Calculated properties

Task: estimate the GGA-PBEsol result for the (100) face of Hf2Ni9Sn (#123) (non-spin-polarized).
Answer: γ_surf 2.48 J/m2

Q: What does r²SCAN give for the (10-14) face of Mn2Fe2Co (#166)?
A: The γ_surf is 2.06 J/m2.

Task: estimate the r2SCAN+rVV10 result for the (011) face of BiICl2 (#63) (remark: perhaps lowered by a distortion).
Answer: γ_surf 0.27 J/m2

Task: estimate the r²SCAN result for the (101) face of Fe3Ni (#123).
Answer: γ_surf 2.51 J/m2

Task: estimate the r²SCAN result for the (111) face of LaTiBi (#129).
Answer: γ_surf 0.80 J/m2

Task: estimate the GGA-PBEsol result for the (100) face of Ta2OsSi (#86).
Answer: γ_surf 2.59 J/m2

Task: estimate the r2SCAN+rVV10 result for the (100) face of AgSbTe (#14).
Answer: γ_surf 0.33 J/m2

Task: estimate the r2SCAN+rVV10 result for the (11-20) face of AsF5 (#194).
Answer: γ_surf 0.10 J/m2